First-principles data

crystal  symmetry  case  theory  result
BaAlSi  P-6m2  -  LDA  density of states within about 0.2 eV of the Fermi energy 0.565 states/eV per atom; mean carrier speed at the Fermi energy 4.385 10⁵ m/s
1T-TiSe2  -  -  r2SCAN+D3(BJ)-ATM  density of states within about 0.2 eV of the Fermi energy 0.195 states/eV per atom; mean carrier speed at the Fermi energy 3.429 10⁵ m/s
Pb2Al2La(10-11) surface  No. 164  slab thickness = 10.9 Å  PBE  density of states within about 0.2 eV of the Fermi energy 0.568 states/eV per atom
PbBa(100) surface  No. 63  slab thickness = 7.9 Å  PBEsol  density of states within about 0.2 eV of the Fermi energy 0.938 states/eV per atom